Calculated properties

Compound, Symmetry, Case, Functional, Remark, Result
dissociation of CuCl(OH) into Cu(OH) and Cl in the gas phase, -, -, ωB97M-V//ωB97X-D3(BJ), not checked against measurements; the double hybrid and the other functionals disagree, D_0 3.10 eV
"In-Ga-Zn oxide (amorphous, 2:2:1 metal atomic ratio)", -, "In atom (with a share of the trapped electrons; neighbours O at 2.07, 2.12, 2.32 and 2.51 Å; nearest metal In at 2.74 Å; 2.64 Å from the defect) at interstitial H (charge -1; as a hydroxyl; nearest metals In at 2.6 Å, Ga at 2.7 Å, In at 2.8 Å, In at 2.9 Å and In at 2.9 Å)", HSE06 on r2SCAN geometries, "such values missed their lab check, which had only other elements; a learned potential made the glass; the structure isn't a minimum in HSE06; metals trap two of the electrons, and in HSE06 such forms are almost never as stable as charge +1; includes a lasting rearrangement of the glass", C_Q (e²qQ/h) of ¹¹⁵In -496 MHz; η_Q 0.34
glassy InGaZnO4, -, "reaction Zn-O + H2O → Zn-OH + H-O of one molecule with one Zn-O bond, attack at the Zn of one ZnO4 unit, on a typical 1.89 Å bond whose leaving O is linked to 2 Ga and 1 Zn at 114° and 128° to it", r2SCAN+rVV10, a learned potential made the glass; other bonds change too, ZPE(pre-reaction complex) − ZPE(free molecule) − ZPE(empty glass) 0.12 eV
the gas-phase dissociative ionization e⁻ + SnMe2(OH)2 → SnMe(OH)2 + CH3⁺ + 2 e⁻, -, -, PBE0-D3(BJ)//ωB97X-D3(BJ), not checked against measurements, 0 K thermochemical threshold energy 12.78 eV
gas-phase dissociative ionization e⁻ + Ga(NEt2)3 → Ga(NEt2)2⁺ + NEt2 + 2 e⁻, -, -, ωB97M-V//ωB97X-D3(BJ), not checked against measurements, 0 K thermochemical threshold energy 8.76 eV
1T-HfS2, P-3m1, B on Hf's site, G₀W₀@r2SCAN + r2SCAN+rVV10 relaxation energies, not converged with the cell's size; not checked against measurements, (−1/+1) transition level above the valence band 0.53 eV
"HfO2(-111) (monoclinic, initially bare) after O → S substitution at 0.8 nm⁻²", -, 1.31 nm² supercell, r2SCAN+rVV10, -, "shift of the vacuum level from the unmodified surface, relative to the potential deep in the slab 0.25 eV"
amorphous Al2O3 surface with an OH density of 7.2 nm⁻², -, "reaction O-H* + Mo(PhEt)2 → O-Mo(PhEt)(PhEt·H)* (Mo(PhEt)2 = bis(ethylbenzene)molybdenum) at a full inhibitor layer of acetylacetone (enol) (bound by Hacac + OH* → C5H7O2* + H2O; 3.6 per nm²), less one molecule per cell,, A = 1.11 nm², P = 10 Pa", transition-state theory on HSE06-D3(BJ)//r2SCAN+rVV10, "not checked against measurements; a lower path may exist; an unconfirmed saddle; crowded by its periodic images; one patch of a glass that a learned potential made; the product can fall back, so it assumes a further step that takes 1 s; the slab has a lower form; with estimated vibrations", "base-10 logarithm of the per-site net rate in s⁻¹ at 150 °C, assuming no competing reactions -35.9; base-10 logarithm of the per-site net rate in s⁻¹ at 250 °C, assuming no competing reactions -32.1; base-10 logarithm of the per-site net rate in s⁻¹ at 350 °C, assuming no competing reactions -29.6"